Relaxed structures from a DFT study of Y at the Σ3 (110) twist grain boundary in bcc Mo

They can include metastable forms and reference structures, such as a clean host or a free molecule. Learned potentials proposed many of the starting structures, and made any amorphous part.

A periodic cell (155 Mo and 1 Y atoms), relaxed in r2SCAN with the first 24 atoms held:
156
Lattice="7.7178 5.4573 0 -7.7178 5.4573 0 -1.2939 -1.0299 29.1011" pbc="T T T"
Mo -3.859 4.106 0.008
Mo 3.859 4.106 0.008
Mo -3.859 6.834 0.008
Mo 3.859 6.834 0.008
Mo -1.278 2.285 0.075
Mo 1.276 3.164 0.08
Mo -1.278 5.014 0.075
Mo 6.44 5.014 0.075
Mo -6.442 5.892 0.08
Mo 1.276 5.893 0.08
Mo -1.278 7.742 0.075
Mo 1.276 8.621 0.08
Mo -3.873 1.317 26.81
Mo 1.288 2.204 26.816
Mo -3.873 4.046 26.81
Mo 3.845 4.046 26.81
Mo -6.43 4.932 26.816
Mo 1.288 4.933 26.816
Mo -3.873 6.774 26.81
Mo 1.288 7.661 26.816
Mo -1.293 0.379 26.88
Mo -1.293 3.108 26.88
Mo -1.293 5.836 26.88
Mo -1.293 8.565 26.88
Mo 0 1.364 2.281
Mo 2.574 2.28 2.266
Mo -2.574 3.183 2.268
Mo 0 4.094 2.279
Mo -5.144 5.007 2.268
Mo 2.574 5.008 2.268
Mo -2.575 5.911 2.267
Mo 5.143 5.911 2.266
Mo -0.001 6.822 2.281
Mo 2.574 7.736 2.267
Mo -2.575 8.64 2.267
Mo -0.001 9.55 2.279
Mo -1.289 2.281 4.489
Mo 1.287 3.184 4.49
Mo -3.86 4.097 4.485
Mo 3.858 4.097 4.484
Mo -1.289 5.01 4.492
Mo 6.428 5.01 4.491
Mo -6.431 5.913 4.489
Mo 1.286 5.912 4.489
Mo -3.86 6.825 4.486
Mo 3.858 6.826 4.486
Mo -1.289 7.739 4.49
Mo 1.287 8.642 4.491
Mo -0.003 1.371 6.715
Mo 2.573 2.279 6.714
Mo -2.579 3.191 6.716
Mo -0.003 4.1 6.713
Mo -5.145 5.009 6.718
Mo 2.574 5.009 6.716
Mo -2.577 5.922 6.71
Mo 5.141 5.92 6.712
Mo -0.002 6.829 6.716
Mo 2.572 7.735 6.712
Mo -2.578 8.648 6.714
Mo -0.002 9.556 6.713
Mo -1.288 2.286 8.939
Mo 1.285 3.192 8.936
Mo -3.862 4.102 8.935
Mo 3.855 4.102 8.939
Mo -1.292 5.013 8.942
Mo 6.427 5.012 8.937
Mo -6.435 5.919 8.938
Mo 1.285 5.921 8.936
Mo -3.864 6.827 8.947
Mo 3.857 6.834 8.947
Mo -1.291 7.741 8.936
Mo 1.286 8.65 8.942
Mo -0.004 1.379 11.141
Mo 0.003 4.115 11.145
Mo -0.011 9.554 11.143
Mo 2.576 2.297 11.155
Mo -2.576 3.191 11.176
Mo -5.153 5.018 11.178
Mo 2.571 5.02 11.158
Mo -2.579 5.92 11.165
Mo 5.133 5.911 11.153
Mo -0.004 6.835 11.151
Mo 2.571 7.746 11.166
Mo -2.581 8.644 11.157
Mo -1.317 2.333 13.303
Mo 1.283 3.211 13.346
Mo 6.422 5.01 13.334
Mo -6.406 5.889 13.302
Mo -3.861 4.086 13.43
Mo 3.853 4.088 13.419
Mo -1.283 5.045 13.369
Mo 1.279 5.926 13.363
Mo -3.855 6.824 13.429
Mo 3.849 6.81 13.431
Mo -1.287 7.755 13.358
Mo 1.275 8.635 13.377
Y -0.009 1.315 15.644
Mo 2.584 3.112 15.746
Mo -0.001 4.144 15.676
Mo -2.597 4.949 15.745
Mo 5.122 4.908 15.737
Mo 2.576 5.817 15.745
Mo -0.008 6.766 15.683
Mo -2.592 7.662 15.738
Mo -0.016 9.393 15.689
Mo -2.672 2.245 15.751
Mo -5.137 3.071 15.752
Mo -5.06 5.776 15.754
Mo -1.324 0.363 18.011
Mo 1.308 2.222 18.01
Mo -1.304 3.121 17.969
Mo -3.866 4.019 17.992
Mo 3.854 4.018 17.955
Mo -6.43 4.921 17.964
Mo 1.273 4.943 17.954
Mo -1.3 5.85 17.965
Mo -3.861 6.747 17.968
Mo 3.848 6.745 17.968
Mo 1.286 7.648 17.966
Mo -1.287 8.557 17.953
Mo -0.008 1.294 20.183
Mo -2.583 2.215 20.192
Mo -5.152 3.107 20.183
Mo 2.562 3.109 20.167
Mo -0.015 4.032 20.178
Mo -2.579 4.938 20.185
Mo 5.143 4.935 20.169
Mo -5.149 5.83 20.19
Mo 2.566 5.834 20.179
Mo -0.009 6.752 20.176
Mo -2.579 7.668 20.179
Mo -0.002 9.472 20.178
Mo -1.291 0.388 22.41
Mo -3.863 1.296 22.402
Mo 1.275 2.202 22.404
Mo -1.293 3.117 22.413
Mo -3.865 4.028 22.411
Mo 3.853 4.028 22.414
Mo -6.441 4.93 22.407
Mo 1.277 4.929 22.401
Mo -1.293 5.845 22.413
Mo -3.866 6.76 22.402
Mo 1.277 7.659 22.407
Mo -1.293 8.575 22.407
Mo -0.009 1.301 24.622
Mo -2.577 2.203 24.626
Mo -5.153 3.118 24.612
Mo 2.565 3.119 24.611
Mo -7.727 4.031 24.625
Mo -0.008 4.029 24.625
Mo -2.578 4.935 24.623
Mo 5.141 4.932 24.622
Mo -5.154 5.85 24.614
Mo 2.563 5.85 24.616
Mo -0.009 6.758 24.621
Mo -2.575 7.66 24.628

A periodic cell (155 Mo and 1 Y atoms), relaxed in r2SCAN with the first 24 atoms held:
156
Lattice="7.7178 5.4573 0 -7.7178 5.4573 0 -1.2939 -1.0299 29.1011" pbc="T T T"
Mo -3.859 4.106 0.008
Mo 3.859 4.106 0.008
Mo -3.859 6.834 0.008
Mo 3.859 6.834 0.008
Mo -1.278 2.285 0.075
Mo 1.276 3.164 0.08
Mo -1.278 5.014 0.075
Mo 6.44 5.014 0.075
Mo -6.442 5.892 0.08
Mo 1.276 5.893 0.08
Mo -1.278 7.742 0.075
Mo 1.276 8.621 0.08
Mo -3.873 1.317 26.81
Mo 1.288 2.204 26.816
Mo -3.873 4.046 26.81
Mo 3.845 4.046 26.81
Mo -6.43 4.932 26.816
Mo 1.288 4.933 26.816
Mo -3.873 6.774 26.81
Mo 1.288 7.661 26.816
Mo -1.293 0.379 26.88
Mo -1.293 3.108 26.88
Mo -1.293 5.836 26.88
Mo -1.293 8.565 26.88
Mo 0 1.363 2.283
Mo 2.574 2.277 2.266
Mo -2.574 3.182 2.268
Mo -0.001 4.091 2.28
Mo -5.143 5.005 2.268
Mo 2.575 5.007 2.268
Mo -2.572 5.911 2.262
Mo 5.144 5.911 2.267
Mo 0 6.82 2.283
Mo 2.573 7.734 2.263
Mo -2.574 8.638 2.268
Mo 0.001 9.549 2.28
Mo -1.287 2.277 4.492
Mo 1.287 3.183 4.49
Mo -3.86 4.095 4.476
Mo 3.858 4.094 4.481
Mo -1.289 5.005 4.495
Mo 6.429 5.006 4.491
Mo -6.432 5.912 4.492
Mo 1.288 5.912 4.488
Mo -3.862 6.819 4.488
Mo 3.861 6.827 4.488
Mo -1.29 7.734 4.489
Mo 1.288 8.641 4.494
Mo -0.001 1.367 6.71
Mo 2.579 2.285 6.708
Mo -2.574 3.187 6.73
Mo 0.005 4.105 6.71
Mo -5.146 5.004 6.732
Mo 2.576 5.008 6.713
Mo -2.579 5.912 6.721
Mo 5.136 5.906 6.705
Mo -0.001 6.824 6.718
Mo 2.576 7.736 6.722
Mo -2.579 8.641 6.711
Mo -0.007 9.544 6.71
Mo -1.328 2.303 8.88
Mo 1.301 3.209 8.934
Mo 3.857 4.097 8.933
Mo 6.413 4.985 8.934
Mo -6.395 5.891 8.881
Mo 1.293 5.926 8.942
Mo -1.297 7.725 8.943
Mo -3.861 4.097 8.961
Mo -1.289 5.019 8.953
Mo -3.854 6.826 8.951
Mo 3.85 6.826 8.951
Mo 1.286 8.633 8.951
Y -0.001 1.369 11.176
Mo 2.647 2.313 11.186
Mo -2.596 3.196 11.191
Mo -0.01 4.175 11.178
Mo -5.127 4.998 11.192
Mo 2.584 5.027 11.189
Mo -2.58 5.916 11.188
Mo 5.068 5.883 11.186
Mo -0.002 6.829 11.172
Mo 2.575 7.736 11.19
Mo -2.589 8.628 11.189
Mo 0.006 9.48 11.177
Mo 1.287 3.189 13.412
Mo -1.275 5.04 13.39
Mo 6.426 5.024 13.409
Mo 1.282 5.917 13.408
Mo -1.286 7.749 13.402
Mo 1.27 8.627 13.396
Mo -1.329 2.306 13.477
Mo -3.864 4.085 13.466
Mo 3.856 4.084 13.485
Mo -6.396 5.911 13.48
Mo -3.849 6.815 13.468
Mo 3.845 6.811 13.468
Mo -0.006 1.313 15.716
Mo -0.003 4.042 15.712
Mo -0.006 6.769 15.703
Mo -0.007 9.496 15.71
Mo -2.6 2.22 15.779
Mo -5.152 3.097 15.765
Mo 2.574 3.092 15.771
Mo -2.577 4.936 15.755
Mo 5.132 4.94 15.764
Mo -5.131 5.811 15.783
Mo 2.574 5.824 15.777
Mo -2.587 7.669 15.769
Mo -1.294 0.386 17.963
Mo 1.282 2.206 17.962
Mo -1.29 3.113 17.966
Mo -3.863 4.022 17.975
Mo 3.854 4.022 17.972
Mo -6.441 4.939 17.965
Mo 1.277 4.936 17.961
Mo -1.29 5.842 17.961
Mo 3.85 6.75 17.978
Mo -3.858 6.751 17.977
Mo 1.278 7.667 17.961
Mo -1.289 8.571 17.961
Mo -0.007 1.298 20.175
Mo -2.575 2.21 20.182
Mo -5.154 3.114 20.18
Mo 2.565 3.114 20.181
Mo -0.006 4.027 20.173
Mo -2.575 4.938 20.181
Mo 5.142 4.938 20.182
Mo -5.153 5.842 20.181
Mo 2.565 5.842 20.179
Mo -0.007 6.755 20.174
Mo -2.575 7.667 20.18
Mo -0.008 9.483 20.173
Mo -1.292 0.388 22.411
Mo -3.864 1.301 22.405
Mo 1.277 2.205 22.404
Mo -1.292 3.117 22.412
Mo -3.863 4.03 22.406
Mo 3.854 4.03 22.404
Mo -6.441 4.933 22.405
Mo 1.277 4.933 22.405
Mo -1.292 5.846 22.411
Mo -3.863 6.759 22.406
Mo 1.277 7.662 22.404
Mo -1.292 8.574 22.411
Mo -0.008 1.302 24.623
Mo -2.576 2.205 24.623
Mo -5.153 3.12 24.612
Mo 2.564 3.12 24.612
Mo -7.726 4.031 24.623
Mo -0.009 4.031 24.623
Mo -2.577 4.934 24.623
Mo 5.141 4.934 24.623
Mo -5.153 5.849 24.611
Mo 2.565 5.849 24.611
Mo -0.009 6.76 24.623
Mo -2.577 7.663 24.623

A slab (155 Mo and 1 Y atoms), relaxed in r2SCAN with the first 24 atoms held:
156
Lattice="7.7178 5.4573 0 -7.7178 5.4573 0 0 0 39.62" pbc="T T F"
Mo 1.286 2.173 17.513
Mo -3.873 4.019 17.513
Mo 3.845 4.019 17.513
Mo -6.432 4.901 17.513
Mo 1.286 4.902 17.513
Mo -3.873 6.747 17.513
Mo 3.845 6.748 17.513
Mo 1.286 7.63 17.513
Mo -1.294 3.096 17.575
Mo -1.294 5.824 17.575
Mo 6.424 5.825 17.575
Mo -1.294 8.553 17.575
Mo 2.565 3.096 19.814
Mo -5.153 5.824 19.814
Mo 2.565 5.825 19.814
Mo 2.565 8.553 19.814
Mo -0.017 2.171 19.882
Mo -2.57 4.021 19.882
Mo 5.148 4.021 19.882
Mo -0.017 4.9 19.882
Mo -2.57 6.75 19.882
Mo 5.148 6.75 19.882
Mo -0.017 7.628 19.882
Mo -0.017 10.357 19.882
Mo -0.009 1.279 6.501
Mo -2.581 2.185 6.501
Mo 2.564 3.096 6.502
Mo -0.009 4.007 6.501
Mo -2.581 4.914 6.501
Mo 5.137 4.914 6.501
Mo -5.154 5.825 6.501
Mo 2.564 5.825 6.502
Mo -0.009 6.736 6.501
Mo -2.581 7.642 6.501
Mo 2.564 8.553 6.502
Mo -0.009 9.465 6.501
Mo 1.278 2.187 8.619
Mo -1.295 3.096 8.621
Mo -3.867 4.006 8.62
Mo 3.851 4.006 8.62
Mo -6.44 4.915 8.62
Mo 1.278 4.915 8.62
Mo -1.295 5.825 8.621
Mo 6.423 5.825 8.621
Mo -3.867 6.735 8.62
Mo 3.851 6.734 8.62
Mo 1.278 7.644 8.619
Mo -1.295 8.554 8.621
Mo -0.009 1.277 10.858
Mo -2.58 2.187 10.858
Mo 2.565 3.096 10.859
Mo -0.009 4.005 10.858
Mo -2.58 4.916 10.858
Mo 5.138 4.916 10.858
Mo -5.153 5.825 10.859
Mo 2.564 5.825 10.859
Mo -0.009 6.734 10.858
Mo -2.58 7.644 10.858
Mo 2.564 8.553 10.859
Mo -0.009 9.463 10.858
Mo 1.277 2.184 13.091
Mo -1.294 3.096 13.097
Mo -3.865 4.008 13.09
Mo 3.853 4.008 13.091
Mo -6.441 4.912 13.091
Mo 1.277 4.912 13.091
Mo -1.294 5.825 13.097
Mo 6.424 5.825 13.097
Mo -3.865 6.737 13.091
Mo 3.853 6.737 13.091
Mo 1.277 7.641 13.091
Mo -1.294 8.553 13.097
Mo -0.009 1.279 15.316
Mo -2.578 2.184 15.316
Mo 2.565 3.096 15.305
Mo -0.009 4.008 15.316
Mo -2.578 4.913 15.316
Mo 5.139 4.913 15.316
Mo -5.153 5.825 15.304
Mo 2.565 5.825 15.304
Mo -0.009 6.736 15.316
Mo -2.578 7.641 15.316
Mo 2.565 8.553 15.305
Mo -0.009 9.465 15.316
Mo 1.281 1.279 22.078
Mo -1.293 3.096 22.086
Mo 1.281 4.007 22.079
Mo -3.868 4.912 22.076
Mo 3.85 4.914 22.075
Mo -1.294 5.824 22.091
Mo 6.424 5.825 22.093
Mo 1.281 6.737 22.077
Mo -3.869 7.642 22.081
Mo 3.849 7.642 22.079
Mo -1.294 8.552 22.087
Mo 1.282 9.466 22.079
Mo -0.005 2.184 24.306
Mo 2.567 3.099 24.294
Mo -2.582 4.008 24.308
Mo 5.137 4.008 24.309
Mo -0.006 4.911 24.304
Mo -5.153 5.825 24.301
Mo 2.565 5.824 24.3
Mo -2.583 6.736 24.304
Mo 5.138 6.739 24.304
Mo -0.005 7.642 24.306
Mo 2.566 8.555 24.298
Mo -0.007 10.367 24.3
Mo 1.281 1.276 26.522
Mo -1.296 3.098 26.541
Mo 1.278 4.003 26.54
Mo -3.865 4.914 26.541
Mo 3.851 4.918 26.529
Mo -1.295 5.822 26.537
Mo 6.427 5.83 26.537
Mo 1.28 6.734 26.532
Mo -3.87 7.639 26.537
Mo 3.852 7.647 26.537
Mo -1.294 8.552 26.53
Mo 1.284 9.464 26.54
Mo 5.138 4.006 28.745
Mo -0.011 2.19 28.779
Mo 2.56 3.09 28.752
Mo -2.579 4.006 28.776
Mo -0.013 4.918 28.763
Mo -5.149 5.821 28.778
Mo 2.568 5.832 28.761
Mo -2.576 6.73 28.767
Mo 5.136 6.74 28.767
Mo -0.01 7.636 28.762
Mo 2.571 8.55 28.761
Mo -0.002 10.378 28.753
Mo 1.279 1.277 31.014
Mo -1.283 3.099 31.014
Mo 1.291 4.021 30.994
Mo -3.876 4.912 31.015
Mo 3.843 4.911 30.968
Mo -1.311 5.799 31.045
Mo 6.416 5.812 30.991
Mo 1.279 6.735 30.965
Mo -3.858 7.656 30.991
Mo 3.87 7.67 31.046
Mo -1.284 8.557 30.967
Mo 1.268 9.447 30.994
Mo 0.006 2.178 33.112
Mo 2.572 3.118 33.122
Mo 5.138 4.007 33.127
Mo 0.15 4.964 33.114
Mo -5.165 5.833 33.113
Mo 5.167 6.601 33.109
Mo -2.608 6.87 33.109
Mo 2.409 8.503 33.114
Mo -0.013 10.349 33.121
Mo 2.582 5.806 33.162
Mo -0.022 7.661 33.163
Y -2.579 4.006 33.851

A slab (156 Mo and 1 Y atoms), relaxed in r2SCAN with the first 24 atoms held:
157
Lattice="7.7178 5.4573 0 -7.7178 5.4573 0 0 0 39.62" pbc="T T F"
Mo 1.286 2.173 17.513
Mo -3.873 4.019 17.513
Mo 3.845 4.019 17.513
Mo -6.432 4.901 17.513
Mo 1.286 4.902 17.513
Mo -3.873 6.747 17.513
Mo 3.845 6.748 17.513
Mo 1.286 7.63 17.513
Mo -1.294 3.096 17.575
Mo -1.294 5.824 17.575
Mo 6.424 5.825 17.575
Mo -1.294 8.553 17.575
Mo 2.565 3.096 19.814
Mo -5.153 5.824 19.814
Mo 2.565 5.825 19.814
Mo 2.565 8.553 19.814
Mo -0.017 2.171 19.882
Mo -2.57 4.021 19.882
Mo 5.148 4.021 19.882
Mo -0.017 4.9 19.882
Mo -2.57 6.75 19.882
Mo 5.148 6.75 19.882
Mo -0.017 7.628 19.882
Mo -0.017 10.357 19.882
Mo -0.006 1.276 6.503
Mo -2.578 2.183 6.503
Mo 2.567 3.094 6.503
Mo -0.007 4.005 6.503
Mo -2.578 4.912 6.503
Mo 5.14 4.912 6.503
Mo -5.151 5.823 6.503
Mo 2.566 5.823 6.503
Mo -0.006 6.734 6.503
Mo -2.578 7.64 6.503
Mo 2.567 8.551 6.503
Mo -0.007 9.462 6.503
Mo 1.28 2.185 8.621
Mo -1.293 3.094 8.623
Mo -3.865 4.004 8.621
Mo 3.853 4.004 8.621
Mo -6.438 4.913 8.621
Mo 1.28 4.913 8.621
Mo -1.292 5.823 8.623
Mo 6.425 5.823 8.623
Mo -3.865 6.732 8.621
Mo 3.853 6.732 8.621
Mo 1.28 7.642 8.621
Mo -1.293 8.552 8.623
Mo -0.007 1.275 10.86
Mo -2.578 2.185 10.86
Mo 2.566 3.095 10.861
Mo -0.007 4.004 10.86
Mo -2.578 4.914 10.86
Mo 5.14 4.914 10.86
Mo -5.152 5.823 10.861
Mo 2.566 5.823 10.861
Mo -0.007 6.732 10.86
Mo -2.578 7.643 10.86
Mo 2.566 8.552 10.861
Mo -0.008 9.461 10.86
Mo 1.278 2.183 13.092
Mo -1.293 3.095 13.098
Mo -3.864 4.007 13.092
Mo 3.854 4.008 13.092
Mo -6.44 4.911 13.092
Mo 1.278 4.911 13.092
Mo -1.293 5.824 13.098
Mo 6.425 5.824 13.098
Mo -3.864 6.736 13.092
Mo 3.854 6.736 13.092
Mo 1.278 7.64 13.092
Mo -1.293 8.552 13.098
Mo -0.008 1.279 15.317
Mo -2.578 2.183 15.317
Mo 2.566 3.095 15.305
Mo -0.009 4.007 15.317
Mo -2.578 4.912 15.317
Mo 5.14 4.912 15.317
Mo -5.152 5.824 15.305
Mo 2.566 5.824 15.305
Mo -0.009 6.736 15.317
Mo -2.578 7.641 15.317
Mo 2.566 8.553 15.305
Mo -0.008 9.465 15.317
Mo 1.282 1.28 22.078
Mo -1.293 3.097 22.089
Mo 1.282 4.009 22.077
Mo -3.867 4.914 22.077
Mo 3.85 4.914 22.077
Mo -1.293 5.825 22.088
Mo 6.425 5.825 22.089
Mo 1.282 6.738 22.078
Mo -3.867 7.642 22.076
Mo 3.85 7.642 22.076
Mo -1.293 8.554 22.09
Mo 1.282 9.466 22.077
Mo -0.004 2.186 24.303
Mo 2.567 3.098 24.299
Mo -2.58 4.009 24.305
Mo 5.138 4.01 24.304
Mo -0.004 4.914 24.305
Mo -5.151 5.827 24.298
Mo 2.567 5.827 24.298
Mo -2.58 6.739 24.306
Mo 5.138 6.739 24.305
Mo -0.004 7.643 24.305
Mo 2.567 8.556 24.3
Mo -0.004 10.372 24.305
Mo 1.285 1.278 26.535
Mo -1.293 3.1 26.535
Mo 1.281 4.005 26.533
Mo -3.865 4.919 26.535
Mo 3.852 4.919 26.535
Mo -1.292 5.827 26.534
Mo 6.428 5.829 26.533
Mo 1.281 6.735 26.535
Mo -3.865 7.647 26.535
Mo 3.852 7.647 26.535
Mo -1.29 8.557 26.535
Mo 1.284 9.465 26.534
Mo -0.005 2.189 28.767
Mo 2.569 3.1 28.766
Mo -2.576 4.01 28.763
Mo 5.142 4.013 28.761
Mo -0.004 4.92 28.767
Mo -5.15 5.827 28.762
Mo 2.567 5.824 28.76
Mo -2.575 6.741 28.76
Mo 5.14 6.737 28.767
Mo -0.005 7.646 28.759
Mo 2.566 8.553 28.759
Mo -0.006 10.374 28.767
Mo 1.276 1.284 30.999
Mo -1.284 3.097 30.998
Mo 1.287 4.017 31.008
Mo -3.863 4.919 30.973
Mo 3.854 4.918 31.004
Mo -1.276 5.836 30.996
Mo 6.422 5.821 31.008
Mo 1.284 6.741 31.006
Mo 3.855 7.632 30.994
Mo -3.863 7.662 30.995
Mo -1.292 8.554 31.006
Mo 1.268 9.459 30.997
Mo -0.004 2.191 33.117
Mo -2.558 3.992 33.116
Mo -5.166 5.845 33.119
Mo 2.59 3.109 33.156
Mo 5.15 4.01 33.151
Mo -0.003 4.941 33.16
Mo 2.561 5.828 33.152
Mo -2.581 6.732 33.176
Mo 5.119 6.728 33.156
Mo -0.003 7.647 33.164
Mo 2.572 8.565 33.178
Mo -0.004 10.352 33.16
Y -3.862 4.909 35.452

A slab (156 Mo and 1 Y atoms), relaxed in r2SCAN with the first 24 atoms held:
157
Lattice="7.7178 5.4573 0 -7.7178 5.4573 0 0 0 39.62" pbc="T T F"
Mo 1.286 2.173 17.513
Mo -3.873 4.019 17.513
Mo 3.845 4.019 17.513
Mo -6.432 4.901 17.513
Mo 1.286 4.902 17.513
Mo -3.873 6.747 17.513
Mo 3.845 6.748 17.513
Mo 1.286 7.63 17.513
Mo -1.294 3.096 17.575
Mo -1.294 5.824 17.575
Mo 6.424 5.825 17.575
Mo -1.294 8.553 17.575
Mo 2.565 3.096 19.814
Mo -5.153 5.824 19.814
Mo 2.565 5.825 19.814
Mo 2.565 8.553 19.814
Mo -0.017 2.171 19.882
Mo -2.57 4.021 19.882
Mo 5.148 4.021 19.882
Mo -0.017 4.9 19.882
Mo -2.57 6.75 19.882
Mo 5.148 6.75 19.882
Mo -0.017 7.628 19.882
Mo -0.017 10.357 19.882
Mo -0.008 1.278 6.501
Mo -2.579 2.185 6.501
Mo 2.565 3.096 6.501
Mo -0.008 4.007 6.501
Mo -2.579 4.914 6.501
Mo 5.138 4.913 6.501
Mo -5.152 5.825 6.501
Mo 2.565 5.824 6.501
Mo -0.008 6.736 6.501
Mo -2.579 7.642 6.501
Mo 2.565 8.553 6.501
Mo -0.008 9.464 6.501
Mo 1.279 2.186 8.619
Mo -1.294 3.096 8.621
Mo -3.866 4.005 8.619
Mo 3.852 4.005 8.619
Mo -6.439 4.915 8.619
Mo 1.279 4.915 8.619
Mo -1.294 5.825 8.621
Mo 6.424 5.825 8.621
Mo -3.866 6.734 8.619
Mo 3.852 6.734 8.619
Mo 1.279 7.644 8.619
Mo -1.294 8.553 8.621
Mo -0.008 1.276 10.858
Mo -2.579 2.187 10.858
Mo 2.565 3.096 10.859
Mo -0.008 4.005 10.858
Mo -2.579 4.915 10.858
Mo 5.139 4.915 10.858
Mo -5.152 5.825 10.859
Mo 2.565 5.824 10.859
Mo -0.008 6.734 10.858
Mo -2.579 7.644 10.858
Mo 2.565 8.553 10.859
Mo -0.008 9.462 10.858
Mo 1.277 2.183 13.091
Mo -1.293 3.096 13.097
Mo -3.864 4.008 13.091
Mo 3.853 4.008 13.091
Mo -6.44 4.912 13.091
Mo 1.277 4.912 13.091
Mo -1.293 5.825 13.097
Mo 6.424 5.825 13.097
Mo -3.864 6.737 13.091
Mo 3.853 6.737 13.091
Mo 1.277 7.641 13.091
Mo -1.294 8.553 13.097
Mo -0.009 1.279 15.316
Mo -2.578 2.184 15.316
Mo 2.566 3.096 15.305
Mo -0.009 4.008 15.316
Mo -2.578 4.913 15.316
Mo 5.14 4.913 15.316
Mo -5.152 5.825 15.305
Mo 2.565 5.825 15.305
Mo -0.009 6.737 15.316
Mo -2.578 7.641 15.316
Mo 2.565 8.553 15.305
Mo -0.009 9.465 15.316
Mo 1.281 1.279 22.078
Mo -1.293 3.096 22.09
Mo 1.281 4.008 22.078
Mo -3.868 4.913 22.078
Mo 3.85 4.913 22.078
Mo -1.293 5.825 22.089
Mo 6.424 5.825 22.089
Mo 1.281 6.737 22.078
Mo -3.868 7.642 22.078
Mo 3.85 7.642 22.078
Mo -1.293 8.554 22.089
Mo 1.281 9.466 22.078
Mo -0.006 2.184 24.305
Mo 2.566 3.097 24.3
Mo -2.581 4.01 24.305
Mo 5.136 4.009 24.306
Mo -0.006 4.913 24.306
Mo -5.152 5.825 24.3
Mo 2.566 5.825 24.298
Mo -2.581 6.738 24.307
Mo 5.137 6.738 24.306
Mo -0.005 7.641 24.306
Mo 2.566 8.554 24.3
Mo -0.006 10.37 24.307
Mo 1.282 1.278 26.536
Mo -1.293 3.097 26.538
Mo 1.282 4.008 26.534
Mo -3.869 4.916 26.536
Mo 3.853 4.916 26.536
Mo -1.294 5.826 26.537
Mo 6.425 5.825 26.537
Mo 1.278 6.736 26.536
Mo -3.866 7.646 26.535
Mo 3.849 7.643 26.534
Mo -1.294 8.554 26.537
Mo 1.279 9.463 26.535
Mo -0.006 2.19 28.763
Mo 2.565 3.095 28.767
Mo -2.58 4.004 28.763
Mo 5.138 4.006 28.766
Mo -0.008 4.915 28.769
Mo -5.152 5.826 28.759
Mo 2.566 5.826 28.767
Mo -2.581 6.733 28.763
Mo 5.139 6.737 28.769
Mo -0.007 7.645 28.766
Mo 2.566 8.556 28.767
Mo -0.006 10.376 28.763
Mo 1.278 1.276 31.008
Mo -1.293 3.098 31.006
Mo 1.275 3.999 31.011
Mo -3.864 4.919 31.008
Mo 3.846 4.919 31.001
Mo -1.292 5.811 30.996
Mo 6.424 5.841 30.996
Mo 1.285 6.733 31.001
Mo -3.88 7.637 30.999
Mo 3.856 7.652 31.011
Mo -1.294 8.555 30.975
Mo 1.294 9.472 30.999
Mo 5.12 4.025 33.122
Mo 2.566 5.825 33.122
Mo 0.012 7.626 33.12
Mo 0.002 2.188 33.153
Mo 2.567 3.075 33.163
Mo -2.589 4.008 33.153
Mo -0.028 4.905 33.157
Mo -5.153 5.826 33.167
Mo -2.576 6.744 33.178
Mo 5.159 6.747 33.157
Mo 2.564 8.578 33.162
Mo -0.012 10.367 33.178
Y -1.287 8.55 35.453
